Relaxed structures from a DFT study of dicobalt hexacarbonyl tert-butylacetylene adsorbed on Ge(100)-(2×1), with one H on each dimer atom

They can include metastable forms and reference structures, such as a clean host or a free molecule. Learned potentials proposed many of the starting structures, and made any amorphous part.

A slab (C12Co2Ge56H34O6), relaxed in r2SCAN+rVV10 with the first 32 atoms held:
110
Lattice="11.3135 0 0 0 11.3135 0 0 0 35" pbc="T T F"
H 3.677 0.849 5.007
H 9.331 0.846 5
H 4.808 1.98 5.007
H 10.467 1.982 5
H 0.846 3.674 5
H 6.505 3.677 5.007
H 1.982 4.811 5
H 7.637 4.808 5.007
H 3.674 6.503 5
H 9.334 6.505 5.007
H 4.811 7.639 5
H 10.465 7.637 5.007
H 0.849 9.334 5.007
H 6.503 9.331 5
H 1.98 10.465 5.007
H 7.639 10.467 5
Ge 2.828 0 5.937
Ge 8.485 0 5.937
Ge 0 2.828 5.937
Ge 5.657 2.828 5.937
Ge 2.828 5.657 5.937
Ge 8.485 5.657 5.937
Ge 0 8.485 5.937
Ge 5.657 8.485 5.937
Ge 1.414 1.414 7.352
Ge 7.071 1.414 7.352
Ge 4.243 4.243 7.352
Ge 9.899 4.243 7.352
Ge 1.414 7.071 7.352
Ge 7.071 7.071 7.352
Ge 4.243 9.899 7.352
Ge 9.899 9.899 7.352
Ge 11.291 0.023 8.757
Ge 2.807 2.85 8.758
Ge 8.508 2.807 8.757
Ge 0.023 5.634 8.758
Ge 5.634 5.68 8.758
Ge 2.851 8.464 8.758
Ge 8.463 8.506 8.759
Ge 5.678 11.291 8.76
Ge 4.24 1.414 10.086
Ge 7.071 4.243 10.08
Ge 9.901 7.069 10.083
Ge 1.415 9.903 10.082
Ge 9.898 1.414 10.252
Ge 1.418 4.244 10.254
Ge 4.244 7.074 10.254
Ge 7.067 9.895 10.255
Ge 5.657 2.83 11.441
Ge 8.483 5.657 11.443
Ge 0.002 8.488 11.439
Ge 2.827 11.312 11.452
Ge 0.001 2.829 11.709
Ge 2.833 5.661 11.714
Ge 5.655 8.483 11.723
Ge 8.483 11.31 11.708
Ge 1.49 1.332 13.007
Ge 6.988 1.494 12.993
Ge 4.338 4.171 13.002
Ge 9.818 4.323 12.995
Ge 7.157 6.984 13.01
Ge 1.333 7.159 12.997
Ge 9.977 9.813 12.994
Ge 4.155 9.98 13.016
Ge 3.366 2.305 14.243
Ge 10.778 6.196 14.239
Ge 5.127 0.535 14.264
Ge 7.96 3.347 14.251
Ge 6.204 5.118 14.273
Ge 9.016 7.958 14.267
Ge 2.285 9.02 14.274
Ge 0.515 10.782 14.262
H 5.5 0.174 15.713
H 2.99 2.704 15.681
H 8.342 2.937 15.683
H 5.849 5.484 15.718
H 11.18 5.812 15.668
H 8.651 8.336 15.709
H 2.653 8.643 15.721
H 0.107 11.155 15.696
H 0.655 3.57 16.196
O 3.433 5.809 16.842
H 1.934 0.995 17.113
O 8.534 5.474 17.246
C 0.603 3.708 17.266
C 2.538 5.554 17.507
H 3.651 2.741 17.81
C 9.283 4.784 17.766
O 10.969 7.649 17.913
O 9.219 1.154 18.052
C 0.216 6.67 18.098
H 0.635 0.519 18.217
C 1.678 0.835 18.163
C 9.721 2.162 18.254
C 1.061 3.205 18.422
Co 1.115 5.174 18.447
H 2.297 0.022 18.549
Co 10.475 3.713 18.555
C 3.398 2.518 18.848
C 1.922 2.109 18.985
H 4.033 1.696 19.185
H 3.62 3.396 19.456
C 1.638 5.374 20.142
C 10.237 3.879 20.312
C 1.6 1.845 20.455
H 0.573 1.494 20.571
H 2.269 1.077 20.849
H 1.726 2.745 21.058
O 2.015 5.5 21.213
O 10.114 4 21.441

A slab (C12Co2Ge56H34O6), relaxed in r2SCAN+rVV10 with the first 32 atoms held:
110
Lattice="11.3135 0 0 0 11.3135 0 0 0 35" pbc="T T F"
H 3.677 0.849 5.007
H 9.331 0.846 5
H 4.808 1.98 5.007
H 10.467 1.982 5
H 0.846 3.674 5
H 6.505 3.677 5.007
H 1.982 4.811 5
H 7.637 4.808 5.007
H 3.674 6.503 5
H 9.334 6.505 5.007
H 4.811 7.639 5
H 10.465 7.637 5.007
H 0.849 9.334 5.007
H 6.503 9.331 5
H 1.98 10.465 5.007
H 7.639 10.467 5
Ge 2.828 0 5.937
Ge 8.485 0 5.937
Ge 0 2.828 5.937
Ge 5.657 2.828 5.937
Ge 2.828 5.657 5.937
Ge 8.485 5.657 5.937
Ge 0 8.485 5.937
Ge 5.657 8.485 5.937
Ge 1.414 1.414 7.352
Ge 7.071 1.414 7.352
Ge 4.243 4.243 7.352
Ge 9.899 4.243 7.352
Ge 1.414 7.071 7.352
Ge 7.071 7.071 7.352
Ge 4.243 9.899 7.352
Ge 9.899 9.899 7.352
Ge 11.29 0.021 8.758
Ge 2.808 2.849 8.758
Ge 8.509 2.805 8.756
Ge 0.022 5.633 8.759
Ge 5.636 5.678 8.758
Ge 2.852 8.462 8.756
Ge 8.464 8.506 8.759
Ge 5.68 11.29 8.76
Ge 4.243 1.414 10.085
Ge 7.075 4.241 10.082
Ge 9.898 7.067 10.086
Ge 1.413 9.896 10.079
Ge 9.896 1.411 10.255
Ge 1.412 4.238 10.254
Ge 4.245 7.073 10.251
Ge 7.074 9.899 10.257
Ge 5.666 2.825 11.443
Ge 8.485 5.653 11.45
Ge 0 8.483 11.443
Ge 2.827 11.308 11.44
Ge 11.308 2.824 11.714
Ge 2.83 5.656 11.704
Ge 5.661 8.484 11.714
Ge 8.486 11.312 11.723
Ge 1.489 1.321 12.996
Ge 6.987 1.497 13.016
Ge 4.333 4.165 12.987
Ge 9.811 4.316 13.009
Ge 7.154 6.986 13.008
Ge 1.335 7.148 12.995
Ge 9.987 9.81 13.007
Ge 4.162 9.982 12.997
Ge 3.36 2.299 14.222
Ge 5.119 0.529 14.267
Ge 7.949 3.36 14.281
Ge 6.183 5.127 14.27
Ge 10.784 6.184 14.252
Ge 9.019 7.949 14.268
Ge 2.311 9.002 14.256
Ge 0.543 10.764 14.267
H 2.957 2.717 15.641
H 5.476 0.152 15.713
H 8.327 2.985 15.723
H 5.791 5.517 15.706
H 11.178 5.808 15.689
H 8.65 8.321 15.714
H 2.705 8.616 15.689
H 0.169 11.123 15.713
H 0.377 2.541 16.265
H 2.131 5 16.253
H 2.493 1.467 17.234
H 10.668 1.574 17.343
C 11.23 2.507 17.256
O 5.332 2.86 17.3
H 10.522 3.334 17.334
C 2.102 4.8 17.313
C 4.58 3.537 17.836
H 1.434 0.47 18.237
C 1.975 1.418 18.192
C 1.704 3.893 18.217
O 9.791 5.853 18.216
O 1.979 8.532 18.323
C 0.984 2.58 18.36
C 10.914 5.792 18.434
O 5.019 7.081 18.417
C 4.43 6.11 18.531
C 1.736 7.432 18.516
Co 3.478 4.608 18.673
Co 1.304 5.725 18.827
H 2.721 1.425 18.989
C 0.321 2.459 19.733
H 11.163 1.479 19.831
H 10.867 3.223 19.87
C 3.667 3.987 20.336
H 1.056 2.564 20.533
C 1.158 5.577 20.595
O 3.784 3.553 21.385
O 1.072 5.477 21.729
